First-principles data

compound  symmetry  system  method  average electron effective mass [mₑ]
monoclinic Lu2Bi4O9  C2/m, monoclinic  -  r²SCAN  1.08
monoclinic magnesium metagermanate  P2_1/m, monoclinic  under an applied pressure of 3 GPa  r2SCAN+D3(BJ)  0.38
B-tantala  C2/c, monoclinic  -3% uniaxial deformation along [100]  HSE  1.36
tetragonal ordered TaPtAl0.5In0.5  P-4m2, tetragonal  -  r²SCAN  0.23